DFT results

| Formula | Symmetry | Theory | Result |
|---|---|---|---|
| Cr4AlTe8 | F-43m | MACE-MPA-0 (machine-learned potential) | GH 16.82 GPa; aggregate Young's modulus Y (VRH) 43.47 GPa; elastic constant C11 52.03 GPa; elastic constant C12 26.37 GPa; elastic constant C44 20.16 GPa; ν_VRH 0.292 |
| Ag7Al | No. 139 | PET-OMat-S (machine-learned potential) | GH 23.29 GPa; aggregate Young's modulus Y (VRH) 64.37 GPa; elastic constant C11 106.0 GPa; elastic constant C12 84.13 GPa; elastic constant C13 82.55 GPa; elastic constant C33 106.0 GPa |
| Fe3Pt4Ni2 | No. 12 | SevenNet-0 (machine-learned potential) | GH 42.04 GPa; aggregate Young's modulus Y (VRH) 117.7 GPa; ν_VRH 0.400; polycrystalline longitudinal sound velocity 4.142 km s⁻¹; transverse sound velocity vt of the polycrystalline aggregate 1.688 km s⁻¹; Debye temperature ΘD from the average sound velocity 240.0 K |
| TiP4 | C2/c | MACE-MPA-0 (machine-learned potential) | GH 51.14 GPa; aggregate Young's modulus Y (VRH) 129.7 GPa; highest Γ-point phonon frequency of the simulation cell 406.1 1/cm; ν_VRH 0.268; polycrystalline longitudinal sound velocity 7.012 km s⁻¹; transverse sound velocity vt of the polycrystalline aggregate 3.947 km s⁻¹ |
| La2AsTe | No. 166 | PET-OMAD-S (machine-learned potential) | GH 21.79 GPa; aggregate Young's modulus Y (VRH) 58.75 GPa; elastic constant C11 94.05 GPa; elastic constant C12 37.68 GPa; elastic constant C13 59.68 GPa; elastic constant C33 78.34 GPa |
| K2YScTe8 | P422 | DFT (PBEsol) | GH 17.46 GPa; aggregate Young's modulus Y (VRH) 44.04 GPa; highest Γ-point phonon frequency of the simulation cell 197.2 1/cm; alloy formation enthalpy from the P4/nbm parent compounds KScTe4 and KYTe4 0.529 meV/atom; ν_VRH 0.261; polycrystalline longitudinal sound velocity 3.187 km s⁻¹ |
| RuPtO4 | No. 14 | MACE-MPA-0 (machine-learned potential) | GH 59.83 GPa; aggregate Young's modulus Y (VRH) 163.0 GPa; ν_VRH 0.362; polycrystalline longitudinal sound velocity 5.564 km s⁻¹; transverse sound velocity vt of the polycrystalline aggregate 2.587 km s⁻¹; Debye temperature ΘD from the average sound velocity 388.3 K |
| Ba2CuAsO | No. 11 | MACE-MPA-0 (machine-learned potential) | GH 27.22 GPa; aggregate Young's modulus Y (VRH) 68.70 GPa; ν_VRH 0.262; polycrystalline longitudinal sound velocity 3.825 km s⁻¹; transverse sound velocity vt of the polycrystalline aggregate 2.172 km s⁻¹; Debye temperature ΘD from the average sound velocity 246.9 K |
| La7LuSi8O28 | No. 1 | DFT (PBEsol) | GH 31.26 GPa; aggregate Young's modulus Y (VRH) 86.11 GPa; highest Γ-point phonon frequency of the simulation cell 980.0 1/cm; alloy formation enthalpy from the P43212 parent compounds Lu2Si2O7 and La2Si2O7 8.274 meV/atom; ν_VRH 0.377; polycrystalline longitudinal sound velocity 5.568 km s⁻¹ |
| CsPbI2Br | No. 36 | r2SCAN meta-GGA | GH 6.82 GPa; aggregate Young's modulus Y (VRH) 17.82 GPa; alloy formation enthalpy from the Cmcm parent compounds CsPbI3 and CsPbBr3 8.392 meV/atom; ν_VRH 0.306; polycrystalline longitudinal sound velocity 2.188 km s⁻¹; transverse sound velocity vt of the polycrystalline aggregate 1.158 km s⁻¹ |
| H4NCl | P-43m | DFT (PBEsol) | GH 15.20 GPa; aggregate Young's modulus Y (VRH) 38.72 GPa; elastic constant C11 49.11 GPa; elastic constant C12 18.20 GPa; elastic constant C44 15.03 GPa; ν_VRH 0.274 |
| Sc3In3Sb2Te4 | No. 2 | SevenNet-l3i5 (machine-learned potential) | GH 15.34 GPa; aggregate Young's modulus Y (VRH) 39.92 GPa; highest Γ-point phonon frequency of the simulation cell 175.1 1/cm; ν_VRH 0.301; polycrystalline longitudinal sound velocity 3.030 km s⁻¹; transverse sound velocity vt of the polycrystalline aggregate 1.617 km s⁻¹ |